According to DFT (PBE), orthorhombic Co4 Fe1 (space group Immm) has a length of lattice vector a of 2.515 Å, a cell parameter along the b axis of 3.514 Å, a c of 12.63 Å, a theoretical density of 8.675 g/cc, a mean distance to the closest neighbouring atom of 2.488 Å and a smallest interatomic separation of 2.481 Å.